Task: estimate the PET-OMAD-S (machine-learned potential) result for ScTaC2 (space group #166).
Answer: second-order elastic constant C44 179.9 GPa, Poisson's ratio νH in the Hill approximation 0.200, polycrystalline P-wave velocity 7.052 km/s, shear sound speed (polycrystalline) 4.320 km/s and θD^el 630.1 K